Simulation summary

- perovskite SrOsO₃ (Pnma): r2SCAN incompressibility 200 GPa
- Hf₂CBi (P6₃/mmc): r2SCAN ρ 13.25 g/cc, formation energy ΔEcp relative to the most competing phases 24 meV atom⁻¹, cohesive energy 6.36 eV atom⁻¹, DOS at EF 0.41 per eV per atom
- In₂AlSb₃ (100) surface (I4̄m2): r2SCAN specific surface energy 0.50 J m-2
- Ca2Pd2In (C2/c), (100) surface: r2SCAN electron work function 3.12 eV
- Zn₄BeS₅ (I4̄m2): r2SCAN λ (r2SCAN, 0.05 holes/atom) 0.131, logarithmic average phonon frequency ω_log at 0.05 holes per atom in r2SCAN 19.5 meV, r2SCAN superconducting transition temperature from anisotropic theory with 0.05 holes per atom 0.0 K, r2SCAN-calculated critical temperature for superconductivity at a hole doping level of 0.05 per atom 0.0 K
- LuInO₃ (0001) surface (R3̄): r2SCAN specific surface energy 1.36 J m-2
- AgCuAl₂S₄ (001) surface (I4̄2m): r2SCAN (remark: may be polar) specific surface energy 1.30 J m-2
- ThNiSi₂ (Cmcm): Ziman's formula (on r²SCAN's electron-phonon coupling, with PBEsol's spin-orbit correction) r2SCAN phonon-limited temperature coefficient of resistivity α at 300 K with any correction for spin-orbit coupling 0.385 % per K